First-principles data

- orthorhombic Y₂Mo₃O₁₂ [Pbcn], (011)-oriented surface, terminated by O (out of 3 O) over O, MoO, O, O, O, 2 O (out of 3 O) and O, from the bulk band edges: hybrid DFT (HSE06) ionisation energy 9.37 eV
- hexagonal sodium barium palladium hydride (NaBaPdH₃) [P6₃/mmc], (101̄1)-oriented surface, terminated by a half layer of Na over BaH, from the bulk band edges: DFT (r2SCAN) ionisation energy 2.61 eV
- tetragonal barium bismuth oxide (Ba₅Bi₃O) [I4/mcm], (101)-oriented surface, terminated by a half layer of Ba over Bi, pattern: 1 of 2 that end so, from the bulk band edges: hybrid DFT (HSE06) ionisation energy 2.39 eV
- tetragonal lithium neptunium oxide (Li₄NpO₅) [I4/m], (101)-oriented surface, terminated by O over Li, O and Np, from the bulk band edges: hybrid DFT (HSE06) ionisation energy 6.56 eV
- InVO4 [Cmcm], (010) surface, ending in half a plane of In over 2 O, from the bulk band edges: DFT (r2SCAN) ionisation energy 9.21 eV
- orthorhombic Mg₂SiSe₄ [Pnma], (121)-oriented surface, terminated by Se over 2 Se, from the bulk band edges: DFT (r2SCAN) ionisation energy 6.37 eV
- Y3TaO7 [Cmcm], (110) surface, ending in half a plane of O over 3 O, from the bulk band edges: DFT (r2SCAN) ionisation energy 7.01 eV
- monoclinic Sr₄Ga(CN₂)N₃ [P2₁/c], (100)-oriented surface, terminated by N over C, from the bulk band edges: hybrid DFT (HSE06) ionisation energy 5.60 eV
- monoclinic SrTi(PO₄)₂ [C2/c], (201̄)-oriented surface, terminated by a half layer of SrO₂ over 2 O, from the bulk band edges: DFT (r2SCAN) ionisation energy 7.99 eV
- tetragonal HoBi₂O₄Br [P4/mmm], (102)-oriented surface, terminated by O over O and Bi, from the bulk band edges: hybrid DFT (HSE06) (remark: 4f levels left out) ionisation energy 6.32 eV
- rhombohedral calcium rhodium fluoride (CaRhF₆) [R3̄], (0001)-oriented surface, terminated by 3 F over Rh, from the bulk band edges: hybrid DFT (HSE06) ionisation energy 10.24 eV
- CH3CoNa3O7P2 [P21/m], (110) surface, ending in H over NaO (out of NaHO2) and O, from the bulk band edges: r²SCAN+rVV10 ionisation energy 3.63 eV
- orthorhombic Na₂Li₂B₂O₅ [Cmcm], (001)-oriented surface, terminated by a half layer of NaO over B, from the bulk band edges: DFT (r2SCAN) ionisation energy 4.79 eV
- Sr2ZnBiN [P21/m], (10-1) surface, ending in Bi over Sr, from the bulk band edges: r²SCAN+rVV10 ionisation energy 3.49 eV
- triclinic Te₃SeO₈ [P1̄], (001)-oriented surface, terminated by O over Se, from the bulk band edges: hybrid DFT (HSE06) ionisation energy 6.76 eV
- monoclinic zinc beryllium selenide (ZnBe₂Se₃) [Cc], (010)-oriented surface, terminated by ZnBeSe over Se, from the bulk band edges: hybrid DFT (HSE06) ionisation energy 6.31 eV